DFT results

compound  space group  functional  shear modulus [GPa]  E [GPa]
Ba3SnO5  P4/mmm  DFT-r2SCAN  52  132
Hf₆Nb₄₃Ge₂₃  Pm, monoclinic  DFT-r2SCAN  91  234
NaCuIn₂S₄  I-42m, tetragonal  DFT-PBEsol  17  46
MgGaAlSnO₆  Pna2₁, orthorhombic  DFT-r2SCAN  82  211
Ag₂WS₄  I-42m, tetragonal  r2SCAN+rVV10  15  38
GeTeSe  Pna2₁, orthorhombic  r2SCAN+rVV10  14  33
Ba₂Y₂O₅  C2/m, monoclinic  DFT-r2SCAN  44  116
ZrCuSi  Pnma, orthorhombic  DFT-r2SCAN  92  230